Task: estimate the r²SCAN on r²SCAN+rVV10 geometries result for a surface Hf atom (bonded to 7 O, and to F of the adsorbate; 3.7 Å below the adsorbate-free surface's top heavy atom) beside intact adsorbed ClF3 on amorphous HfO2 with 6.7 F per nm² (coverage 0.84 per nm²) (remark: one small patch, and a learned potential made the glass; the surface is metastable, as it has a lower form; partly dissociated, with a bond stretched by over 18%; at best metastable, as a reacted form is lower).
Answer: ground-state Bader charge of Hf 2.69 e and Bader charge on core-ionised Hf, counting the hole's positive charge 2.83 e